How well do first-principles methods describe MnBr2·2H2O (C2/m)?

Density: expt.: 3.102 g/cm³ (CoCl2·2H2O type, monoclinic, 298 K, X-ray density) | calculated: r2SCAN+U+rVV10 3.22 g/cm³; DFT (PBE) 2.854 g/cm³; r2SCAN+rVV10 3.25 g/cm³